Calculated properties

| Compound | Space group | Method | Result |
|---|---|---|---|
| spinel Cu2GeO4 | I41/amd | r²SCAN | mean Bader basin volume (Cu) 9.4 Å³; mean Bader basin volume (Ge) 7.9 Å³; mean Bader basin volume (O) 12.2 Å³ |
| orthorhombic In3Co2Ca | No. 63 | r²SCAN | resistivity times mean free path along worst axis 26.0 ×10⁻¹⁶ Ω m²; spin polarisation of current 56 % |
| Ca6PtP2 | P-62m | r2SCAN+rVV10 | field gradient Vzz (P) 1.40 ×10²¹ V/m²; field gradient's asymmetry (P) 0.00 |
| orthorhombic Cu5Ni5Y2 | No. 47 | r²SCAN | states at the Fermi level per eV per atom of its element (Y 4d) 0.37; states at the Fermi level per eV per atom of its element (Ni 3d) 0.38; states at the Fermi level per eV per atom of its element (Cu 3d) 0.087 |